First-principles data

When CdZnTe2 in R3m is calculated with r2SCAN+rVV10 shifted to the HSE06 gap, the calculated onset above band gap is 0.09 eV, the onset of direct absorption at 10 per μm is 3.00 eV, the direct absorption at 589 nm is 3.2 per μm and the efficiency of an ideal solar cell 0.5 μm thick by direct absorption is 25.7 %. When tetragonal LuYV₂O₈ in #119 is calculated with DFT-r2SCAN, the field gradient Vzz (Lu) is 10.3 ×10²¹ V/m², the field gradient's asymmetry (Lu) is 0.00, the quadrupole coupling size (Lu) is 869 MHz, the highest NQR line (Lu) is 186 MHz, the field gradient Vzz (Y) is 5.41 ×10²¹ V/m² and the field gradient's asymmetry (Y) is 0.00.